DFT results

Crystal  System  Functional  Remark  Result
reaction Rh(acac)(cod)* → Rh(cyclo[CH2CH2CHCHCH2CHCHCH])(acac)* + H* on Rh(111) precovered with 10.2 Si per nm²  1.57 nm² cell, acac: acetylacetonate, cod: 1,5-cyclooctadiene  harmonic transition-state theory on optB88-vdW//rev-vdW-DF2  the same calculation in rev-vdW-DF2 missed its lab check on clean surfaces' barriers; a bond is so stretched that an adsorbate may be little more than its pieces; an adsorbed state may be short-lived; the barrier may be far too high, as the path may not begin at the reactant's lowest pose; the surface itself rearranges; only an estimate, as no saddle converged; may be too fast, as any rise to the separated fragments isn't counted  log10 of the forward rate constant in s⁻¹ (200 °C) 0.4; log10 of the forward rate constant in s⁻¹ (300 °C) 2.6; log10 of the forward rate constant in s⁻¹ (400 °C) 4.1
elementary step CH2C(C)CH* + * → CH2C(C)C* + H* on Ru(0001)  -  harmonic transition-state theory on RPBE//rev-vdW-DF2  -  log10 of the forward rate constant in s⁻¹ (200 °C) 5.2; log10 of the forward rate constant in s⁻¹ (300 °C) 6.6; log10 of the forward rate constant in s⁻¹ (400 °C) 7.6; log10 of the backward rate constant in s⁻¹ (300 °C, per site at unit coverages) 8.4
SiCl transfer from adsorbed cyclo[CH(SiCl)CHCHCHCH] to the Si-terminated IrSi(011) surface (indexed with b < a < c) to leave adsorbed Cp  -  harmonic transition-state theory on optB88-vdW//rev-vdW-DF2  the same calculation in rev-vdW-DF2 missed its lab check on barriers  log10 of the forward rate constant in s⁻¹ (200 °C) 6.2; log10 of the forward rate constant in s⁻¹ (300 °C) 7.5; log10 of the forward rate constant in s⁻¹ (400 °C) 8.4; log10 of the backward rate constant in s⁻¹ (300 °C, per site at unit coverages) 8.7
reaction AlH(dmap)* → AlH* + dmap* on Al/Ni-terminated NiAl(110)  dmap: 1-dimethylamino-2-propoxide  harmonic transition-state theory on RPBE//rev-vdW-DF2  -  log10 of the forward rate constant in s⁻¹ (200 °C) -3.7; log10 of the forward rate constant in s⁻¹ (300 °C) -0.7; log10 of the forward rate constant in s⁻¹ (400 °C) 1.5; log10 of the backward rate constant in s⁻¹ (300 °C, per site at unit coverages) 8.9
Al(CH3CH(CH2)CH3)2(acac)* dissociation into Al(CH3CH(CH2)CH3)2* and acac* on Al/Sc-terminated Al3Sc(111)  acac: acetylacetonate  harmonic transition-state theory on optB88-vdW//rev-vdW-DF2  the same calculation in rev-vdW-DF2 missed its lab check on barriers; DFT didn't follow the whole path  log10 of the forward rate constant in s⁻¹ (200 °C) 9.7; log10 of the forward rate constant in s⁻¹ (300 °C) 10.4; log10 of the forward rate constant in s⁻¹ (400 °C) 10.9; log10 of the backward rate constant in s⁻¹ (300 °C, per site at unit coverages) 6.6; log10 of the reaction probability per collision from the gas (300 °C) 0.0
hydrogen abstraction from HCOOH* by acac*, yielding HCOO* and Hacac*, on Mo(111)  Hacac: acetylacetone (enol), acac: acetylacetonate  harmonic transition-state theory on r2SCAN+rVV10//rev-vdW-DF2  the same calculation in rev-vdW-DF2 missed its lab check on barriers  log10 of the forward rate constant in s⁻¹ (200 °C, per site at unit coverages) 5.0; log10 of the forward rate constant in s⁻¹ (300 °C, per site at unit coverages) 6.3; log10 of the forward rate constant in s⁻¹ (400 °C, per site at unit coverages) 7.2; log10 of the backward rate constant in s⁻¹ (300 °C, per site at unit coverages) 6.4
the reaction CH3NH2* → CH3* + NH2* on Si-terminated CoSi2(111)  -  harmonic transition-state theory on optB88-vdW//rev-vdW-DF2  the same calculation in rev-vdW-DF2 missed its lab check on barriers  log10 of the forward rate constant in s⁻¹ (200 °C) -4.0; log10 of the forward rate constant in s⁻¹ (300 °C) -0.8; log10 of the forward rate constant in s⁻¹ (400 °C) 1.5; log10 of the backward rate constant in s⁻¹ (300 °C, per site at unit coverages) -6.7; log10 of the reaction probability per collision from the gas (300 °C) -8.0
SiH3Cl* → SiH3* + Cl* on the Si-terminated tetragonal MoSi2(112) surface  -  harmonic transition-state theory on optB88-vdW//rev-vdW-DF2  the same calculation in rev-vdW-DF2 missed its lab check on barriers  log10 of the forward rate constant in s⁻¹ (200 °C) 7.2; log10 of the forward rate constant in s⁻¹ (300 °C) 7.9; log10 of the forward rate constant in s⁻¹ (400 °C) 8.4; log10 of the backward rate constant in s⁻¹ (300 °C, per site at unit coverages) -2.3; log10 of the reaction probability per collision from the gas (300 °C) -3.9
elementary step CO2* + * → CO* + O* on Ir(111)  -  harmonic transition-state theory on r2SCAN+rVV10//rev-vdW-DF2  the same calculation in rev-vdW-DF2 missed its lab check on barriers  log10 of the forward rate constant in s⁻¹ (200 °C) 6.6; log10 of the forward rate constant in s⁻¹ (300 °C) 7.3; log10 of the forward rate constant in s⁻¹ (400 °C) 7.8; log10 of the backward rate constant in s⁻¹ (300 °C, per site at unit coverages) 0.3; log10 of the reaction probability per collision from the gas (300 °C) -4.4
the reaction OH* → H* + O* on Si-terminated NbSi2(10-12)  -  harmonic transition-state theory on rev-vdW-DF2  this method missed its lab check on barriers  log10 of the forward rate constant in s⁻¹ (200 °C) 5.3; log10 of the forward rate constant in s⁻¹ (300 °C) 6.7; log10 of the forward rate constant in s⁻¹ (400 °C) 7.6
elementary step CO2* + * → CO* + O* on W(110)  -  harmonic transition-state theory on r2SCAN+rVV10//rev-vdW-DF2  the same calculation in rev-vdW-DF2 missed its lab check on barriers  log10 of the forward rate constant in s⁻¹ (200 °C) 11.5; log10 of the forward rate constant in s⁻¹ (300 °C) 11.9; log10 of the forward rate constant in s⁻¹ (400 °C) 12.1; log10 of the backward rate constant in s⁻¹ (300 °C, per site at unit coverages) -3.9; log10 of the reaction probability per collision from the gas (300 °C) 0.0
reaction Ti(N(CH3)2)CpN* → TiCpN* + N(CH3)2* on N/Ti-terminated TiN(100)  -  harmonic transition-state theory on rev-vdW-DF2  this method missed its lab check on barriers  log10 of the forward rate constant in s⁻¹ (200 °C) -4.8; log10 of the forward rate constant in s⁻¹ (300 °C) -1.6; log10 of the forward rate constant in s⁻¹ (400 °C) 0.7; log10 of the backward rate constant in s⁻¹ (300 °C, per site at unit coverages) 8.3
elementary step SiH2(CH3)2* + * → SiH(CH3)2* + H* on Cu(111)  -  harmonic transition-state theory on RPBE//rev-vdW-DF2  the reactant is unbound in this method, so this means little  log10 of the forward rate constant in s⁻¹ (200 °C) 11.8; log10 of the forward rate constant in s⁻¹ (300 °C) 12.0; log10 of the forward rate constant in s⁻¹ (400 °C) 12.1
reaction N2H4* + Cl* → NH2NH* + HCl* on the Ni(111) surface  -  harmonic transition-state theory on RPBE//rev-vdW-DF2  probably too high; only an estimate, as no saddle converged  log10 of the forward rate constant in s⁻¹ (200 °C, per site at unit coverages) 1.0; log10 of the forward rate constant in s⁻¹ (300 °C, per site at unit coverages) 3.3; log10 of the forward rate constant in s⁻¹ (400 °C, per site at unit coverages) 5.0; log10 of the backward rate constant in s⁻¹ (300 °C, per site at unit coverages) 9.7
reaction Ti(CH3CH(CH3)O)* → Ti(CH3C(CH3)O)* + H* on Al-terminated Al3Ti(110)  -  harmonic transition-state theory on r2SCAN+rVV10//rev-vdW-DF2  the same calculation in rev-vdW-DF2 missed its lab check on barriers; the barrier may be too low, as DFT didn't follow the whole path  log10 of the forward rate constant in s⁻¹ (200 °C) 2.5; log10 of the forward rate constant in s⁻¹ (300 °C) 4.2; log10 of the forward rate constant in s⁻¹ (400 °C) 5.3
reaction Cu(acac)2* → Cu(acac)* + acac* on Al-terminated θ-CuAl2(001) precovered with 1.6 acac per nm²  1.83 nm² cell, acac: acetylacetonate  harmonic transition-state theory on RPBE//rev-vdW-DF2  the surface itself rearranges; the layer rearranges into a higher form than its reference, and a lower one may exist; it may split as it lands; the barrier may be far too high, as the path may not begin at the reactant's lowest pose; the saddle has no imaginary mode on a rigid slab; may be too fast, as any rise to the separated fragments isn't counted  log10 of the forward rate constant in s⁻¹ (200 °C) 3.0; log10 of the forward rate constant in s⁻¹ (300 °C) 4.7; log10 of the forward rate constant in s⁻¹ (400 °C) 5.8
*CH3CC → *CH2CC + *H on TaSi2(10-12) (Si-terminated)  -  harmonic transition-state theory on r2SCAN+rVV10//rev-vdW-DF2  the same calculation in rev-vdW-DF2 missed its lab check on barriers  log10 of the forward rate constant in s⁻¹ (200 °C) -0.5; log10 of the forward rate constant in s⁻¹ (300 °C) 1.8; log10 of the forward rate constant in s⁻¹ (400 °C) 3.5; log10 of the backward rate constant in s⁻¹ (300 °C, per site at unit coverages) 5.1
surface reaction Ta(CH3)3Cl* → Ta(CH3)2Cl* + CH3* on the N termination of ε-phase TaN(10-11)  -  harmonic transition-state theory on r2SCAN+rVV10//rev-vdW-DF2  the same calculation in rev-vdW-DF2 missed its lab check on barriers  log10 of the forward rate constant in s⁻¹ (200 °C) 7.7; log10 of the forward rate constant in s⁻¹ (300 °C) 8.6; log10 of the forward rate constant in s⁻¹ (400 °C) 9.2; log10 of the backward rate constant in s⁻¹ (300 °C, per site at unit coverages) 3.4
*SiCl2CH3 → *SiClCH3 + *Cl on NiSi2(111) (Si-terminated)  -  harmonic transition-state theory on rev-vdW-DF2  this method missed its lab check on barriers  log10 of the forward rate constant in s⁻¹ (200 °C) 3.3; log10 of the forward rate constant in s⁻¹ (300 °C) 4.9; log10 of the forward rate constant in s⁻¹ (400 °C) 6.0; log10 of the backward rate constant in s⁻¹ (300 °C, per site at unit coverages) 5.7
the reaction AlH(CH3)2I* → Al(CH3)2I* + H* on Al-terminated Al3Ta(110)  -  harmonic transition-state theory on RPBE//rev-vdW-DF2  the saddle is mainly another motion than the bond's breaking  log10 of the forward rate constant in s⁻¹ (200 °C) 1.7; log10 of the forward rate constant in s⁻¹ (300 °C) 3.3; log10 of the forward rate constant in s⁻¹ (400 °C) 4.4; log10 of the backward rate constant in s⁻¹ (300 °C, per site at unit coverages) 6.2
dissociation of adsorbed CH3CH2CH2CH2 into adsorbed CH3CH2CH2CH and an adsorbed H atom on Al-terminated γ-TiAl(110)  -  harmonic transition-state theory on optB88-vdW//rev-vdW-DF2  the same calculation in rev-vdW-DF2 missed its lab check on barriers  log10 of the forward rate constant in s⁻¹ (200 °C) 4.7; log10 of the forward rate constant in s⁻¹ (300 °C) 6.0; log10 of the forward rate constant in s⁻¹ (400 °C) 7.0; log10 of the backward rate constant in s⁻¹ (300 °C, per site at unit coverages) 2.0
surface dissociation step CH3C(CH2)NH2* + * → CH3C(CH2)NH* + H* on Ni/Si-terminated NiSi(111)  -  harmonic transition-state theory on rev-vdW-DF2  this method missed its lab check on barriers  log10 of the forward rate constant in s⁻¹ (200 °C) 2.2; log10 of the forward rate constant in s⁻¹ (300 °C) 4.2; log10 of the forward rate constant in s⁻¹ (400 °C) 5.5; log10 of the backward rate constant in s⁻¹ (300 °C, per site at unit coverages) -0.5; log10 of the reaction probability per collision from the gas (300 °C) 0.0
the reaction SiICH3* → SiCH3* + I* on Si-terminated tetragonal WSi2(112)  -  harmonic transition-state theory on optB88-vdW//rev-vdW-DF2  the same calculation in rev-vdW-DF2 missed its lab check on barriers; the saddle is mainly another motion than the bond's breaking  log10 of the forward rate constant in s⁻¹ (200 °C) 10.9; log10 of the forward rate constant in s⁻¹ (300 °C) 11.1; log10 of the forward rate constant in s⁻¹ (400 °C) 11.3; log10 of the backward rate constant in s⁻¹ (300 °C, per site at unit coverages) 8.5
the reaction AlI3* + CoCl2* → AlClI3* + CoCl* on Al/Co-terminated CoAl(110)  -  harmonic transition-state theory on rev-vdW-DF2  this method missed its lab check on barriers; an adsorbate has partly split; close to its periodic image, so may depend on the cell's size; only an estimate, as no saddle converged  log10 of the forward rate constant in s⁻¹ (200 °C, per site at unit coverages) 7.4; log10 of the forward rate constant in s⁻¹ (300 °C, per site at unit coverages) 8.5; log10 of the forward rate constant in s⁻¹ (400 °C, per site at unit coverages) 9.2
SiIN(CH3)2* decomposition to SiN(CH3)2* + I* on the Si termination of C49-TiSi2(021) in the a < c < b cell setting  -  harmonic transition-state theory on rev-vdW-DF2  this method missed its lab check on barriers  log10 of the forward rate constant in s⁻¹ (200 °C) 10.9; log10 of the forward rate constant in s⁻¹ (300 °C) 11.5; log10 of the forward rate constant in s⁻¹ (400 °C) 11.9; log10 of the backward rate constant in s⁻¹ (300 °C, per site at unit coverages) 4.3
dissociation step *CH3CH(C)NC(CH3)NCH(CH)CH3 → *CH3CH(CH)NC(CH3)N + *CH3CHC on the (0001) facet of Co  -  harmonic transition-state theory on RPBE//rev-vdW-DF2  -  log10 of the forward rate constant in s⁻¹ (200 °C) 5.2; log10 of the forward rate constant in s⁻¹ (300 °C) 6.7; log10 of the forward rate constant in s⁻¹ (400 °C) 7.7; log10 of the backward rate constant in s⁻¹ (300 °C, per site at unit coverages) 0.6
reaction RuCl(CO)* → Ru(CO)* + Cl* on Ru/Si-terminated CsCl-type RuSi(110)  -  harmonic transition-state theory on RPBE//rev-vdW-DF2  -  log10 of the forward rate constant in s⁻¹ (200 °C) 4.0; log10 of the forward rate constant in s⁻¹ (300 °C) 5.6; log10 of the forward rate constant in s⁻¹ (400 °C) 6.6; log10 of the backward rate constant in s⁻¹ (300 °C, per site at unit coverages) 11.7
the reaction MoNCl4* → MoCl4* + N* on Mo/N-terminated β-Mo2N(001)  -  harmonic transition-state theory on rev-vdW-DF2  this method missed its lab check on barriers; the program warned about an electronic state; a much lower path may exist  log10 of the forward rate constant in s⁻¹ (200 °C) -3.8; log10 of the forward rate constant in s⁻¹ (300 °C) -0.9; log10 of the forward rate constant in s⁻¹ (400 °C) 1.1; log10 of the backward rate constant in s⁻¹ (300 °C, per site at unit coverages) -8.7